Simulation summary

surface reaction Ru(acac)2(ads) + O(ads) → Ru(CH3C(O)CHC(CH2)O)(acac)(ads) + OH(ads) on Ru(10-11), acac: acetylacetonate by harmonic transition-state theory on r2SCAN+rVV10//rev-vdW-DF2 (remark: the same calculation in rev-vdW-DF2 missed its lab check on barriers) => log10 of the forward rate constant in s⁻¹ (200 °C, per site at unit coverages) 1.8, log10 of the forward rate constant in s⁻¹ (300 °C, per site at unit coverages) 3.6, log10 of the forward rate constant in s⁻¹ (400 °C, per site at unit coverages) 4.9, log10 of the backward rate constant in s⁻¹ (300 °C, per site at unit coverages) 1.5
reaction Ir(MeCp)(cod)* → Ir(cyclo[C(CH2)CHCHCHCH])(cod)* + H* on Ir(111) precovered with 1.2 (MeCp) per nm², 1.61 nm² cell, cod: 1,5-cyclooctadiene by harmonic transition-state theory on optB88-vdW//rev-vdW-DF2 (remark: the same calculation in rev-vdW-DF2 missed its lab check on clean surfaces' barriers; may be too fast, as any rise to the separated fragments isn't counted) => log10 of the forward rate constant in s⁻¹ (200 °C) 2.2, log10 of the forward rate constant in s⁻¹ (300 °C) 4.0, log10 of the forward rate constant in s⁻¹ (400 °C) 5.3
the reaction Mo(C2H5)I3* → Mo(C2H4)I3* + H* on Mo(110) by harmonic transition-state theory on r2SCAN+rVV10//rev-vdW-DF2 (remark: the same calculation in rev-vdW-DF2 missed its lab check on barriers) => log10 of the forward rate constant in s⁻¹ (200 °C) 7.1, log10 of the forward rate constant in s⁻¹ (300 °C) 8.0, log10 of the forward rate constant in s⁻¹ (400 °C) 8.7, log10 of the backward rate constant in s⁻¹ (300 °C, per site at unit coverages) 0.5
RhCl(PF3)2* + Si* → Rh(PF3)2* + SiCl* step on the (111) surface of Rh by harmonic transition-state theory on RPBE//rev-vdW-DF2 (remark: the saddle is only one stage's, and another may be higher; DFT didn't follow the whole path) => log10 of the forward rate constant in s⁻¹ (200 °C, per site at unit coverages) 10.5, log10 of the forward rate constant in s⁻¹ (300 °C, per site at unit coverages) 10.9, log10 of the forward rate constant in s⁻¹ (400 °C, per site at unit coverages) 11.1, log10 of the backward rate constant in s⁻¹ (300 °C, per site at unit coverages) 3.5
the reaction CHNH2* → NH2* + CH* on Al/Co-terminated CoAl(110) by harmonic transition-state theory on RPBE//rev-vdW-DF2 => log10 of the forward rate constant in s⁻¹ (200 °C) 9.2, log10 of the forward rate constant in s⁻¹ (300 °C) 10.0, log10 of the forward rate constant in s⁻¹ (400 °C) 10.6, log10 of the backward rate constant in s⁻¹ (300 °C, per site at unit coverages) 3.8
surface reaction NH3_ads → NH2_ads + H_ads on NiSi(010) terminated by both Ni and Si atoms (axis convention b < a < c) by harmonic transition-state theory on r2SCAN+rVV10//rev-vdW-DF2 (remark: the same calculation in rev-vdW-DF2 missed its lab check on barriers) => log10 of the forward rate constant in s⁻¹ (200 °C) 7.9, log10 of the forward rate constant in s⁻¹ (300 °C) 8.7, log10 of the forward rate constant in s⁻¹ (400 °C) 9.3, log10 of the backward rate constant in s⁻¹ (300 °C, per site at unit coverages) 4.7, log10 of the reaction probability per collision from the gas (300 °C) 0.0
fluorine loss from adsorbed SiF2I (SiF2I* → SiFI* + F*) on the Si/Ti-terminated C54-TiSi2(131) slab with bulk axes a < b < c by harmonic transition-state theory on RPBE//rev-vdW-DF2 => log10 of the forward rate constant in s⁻¹ (200 °C) 7.1, log10 of the forward rate constant in s⁻¹ (300 °C) 8.0, log10 of the forward rate constant in s⁻¹ (400 °C) 8.7, log10 of the backward rate constant in s⁻¹ (300 °C, per site at unit coverages) 2.3
splitting of chemisorbed AlH(CH3)2 into adsorbed Al(CH3)2 and a hydrogen adatom on Al-terminated Al3Ti(110) by harmonic transition-state theory on optB88-vdW//rev-vdW-DF2 (remark: the same calculation in rev-vdW-DF2 missed its lab check on barriers) => log10 of the forward rate constant in s⁻¹ (200 °C) 10.0, log10 of the forward rate constant in s⁻¹ (300 °C) 10.6, log10 of the forward rate constant in s⁻¹ (400 °C) 11.1, log10 of the backward rate constant in s⁻¹ (300 °C, per site at unit coverages) 10.1, log10 of the reaction probability per collision from the gas (300 °C) 0.0
reaction AlHCl2(a) → AlCl2(a) + H(a) on Al-terminated γ-TiAl(110) by harmonic transition-state theory on RPBE//rev-vdW-DF2 => log10 of the forward rate constant in s⁻¹ (200 °C) 11.5, log10 of the forward rate constant in s⁻¹ (300 °C) 11.8, log10 of the forward rate constant in s⁻¹ (400 °C) 12.0, log10 of the backward rate constant in s⁻¹ (300 °C, per site at unit coverages) 7.9, log10 of the reaction probability per collision from the gas (300 °C) 0.0
the reaction CH3CH2CH* → CH3CH2C* + H* on Mo/N-terminated β-Mo2N(001) by harmonic transition-state theory on RPBE//rev-vdW-DF2 => log10 of the forward rate constant in s⁻¹ (200 °C) 13.0, log10 of the forward rate constant in s⁻¹ (300 °C) 13.0, log10 of the forward rate constant in s⁻¹ (400 °C) 13.0, log10 of the backward rate constant in s⁻¹ (300 °C, per site at unit coverages) 7.6
reaction SiF* → F* + Si* on Mo/Si-terminated tetragonal MoSi2(110) by harmonic transition-state theory on rev-vdW-DF2 (remark: this method missed its lab check on barriers) => log10 of the forward rate constant in s⁻¹ (200 °C) 4.9, log10 of the forward rate constant in s⁻¹ (300 °C) 6.2, log10 of the forward rate constant in s⁻¹ (400 °C) 7.1, log10 of the backward rate constant in s⁻¹ (300 °C, per site at unit coverages) 7.4
Al(CH3)2ClI(ads) → Al(CH3)2I(ads) + Cl(ads) on Al-terminated θ-phase CuAl2(001) by harmonic transition-state theory on rev-vdW-DF2 (remark: this method missed its lab check on barriers; a lower path, on which other bonds change too, may exist) => log10 of the forward rate constant in s⁻¹ (200 °C) 6.0, log10 of the forward rate constant in s⁻¹ (300 °C) 7.1, log10 of the forward rate constant in s⁻¹ (400 °C) 7.9, log10 of the backward rate constant in s⁻¹ (300 °C, per site at unit coverages) 6.4
RhH(PF3)2* + H* → Rh(PF3)2* + H2* on RhAl(110) (Al/Rh termination) by harmonic transition-state theory on optB88-vdW//rev-vdW-DF2 (remark: the same calculation in rev-vdW-DF2 missed its lab check on barriers; a much lower path may exist; only an estimate, as no saddle converged) => log10 of the forward rate constant in s⁻¹ (200 °C, per site at unit coverages) -5.1, log10 of the forward rate constant in s⁻¹ (300 °C, per site at unit coverages) -2.1, log10 of the forward rate constant in s⁻¹ (400 °C, per site at unit coverages) 0.0, log10 of the backward rate constant in s⁻¹ (300 °C, per site at unit coverages) -0.5